First-principles data

r2SCAN+rVV10 run on amorphous Ti0.66Hf0.19Y0.15O1.925 (remark: a learned potential made the glass) finished: harmonic specific heat at 500 K = 0.588 J/(g K), harmonic specific heat at 600 K = 0.609 J/(g K)